Calculated properties

1. aqueous species Ni(C6H5N3)(H2O)5²⁺, octahedral, triplet, ligand bound by 1 ring N, protonated at ring N; ligand, in any protonation state: benzotriazole: B3LYP-D4/C-PCM with 12 explicit outer waters average distance from nickel to the nitrogen donor in the ligand's ring 2.074 Å, average nickel–water bond length 2.111 Å, nHB donated to outer-shell waters 10, number of H-bonds accepted by the solute from the outer waters 4
2. Ni(C9H6NO)(H2O)4⁺ (aq), octahedral, triplet, ligand bound by 1 phenolic O and 1 ring N; ligand, in any protonation state: 8-hydroxyquinolinate: B3LYP-D4/C-PCM with 12 explicit outer waters average distance from nickel to the nitrogen donor in the ligand's ring 2.063 Å, mean bond length from Ni to the ligand's phenolic O 2.075 Å, average nickel–water bond length 2.119 Å, nHB donated to outer-shell waters 8, number of H-bonds accepted by the solute from the outer waters 4